Within GFN1-xTB (tight binding), Al8P3As5 in Pm (-2.4% uniaxial strain along [001]) is found to have an energy relative to the unstrained cell of 4.037 meV/atom and a uniaxial stress, positive in tension of -2.496 GPa.
rhombohedral MoSTe in R3m ((0001) in-plane biaxial strain of -1.5%) was studied in LDA, where its energy relative to the unstrained cell equals 6.608 meV/atom and its mean in-plane stress, positive in tension equals -3.530 GPa.